Computed values

crystal; symmetry; method; result
GaNbNi; F4̄3m, cubic; DFT-r2SCAN; "average partial charge on niobium by Bader partitioning 1.26 e; average partial charge on nickel by Bader partitioning -1.11 e; average partial charge on gallium by Bader partitioning -0.15 e"
Ag₃Ga₂Zn; Pmmn, orthorhombic; DFT-r2SCAN; "average partial charge on silver by Bader partitioning -0.17 e; average partial charge on zinc by Bader partitioning 0.23 e; average partial charge on gallium by Bader partitioning 0.14 e"
CsNaSe; P4/nmm, tetragonal; r2SCAN+rVV10; "average partial charge on cesium by Bader partitioning 0.73 e; average partial charge on sodium by Bader partitioning 0.82 e; average partial charge on selenium by Bader partitioning -1.55 e"
langbeinite-type Mg₂Mo₃O₁₂Tl₂; -; DFT-r2SCAN; "average partial charge on thallium by Bader partitioning 0.84 e; average partial charge on magnesium by Bader partitioning 1.78 e; average partial charge on molybdenum by Bader partitioning 2.72 e; average partial charge on oxygen by Bader partitioning -1.12 e"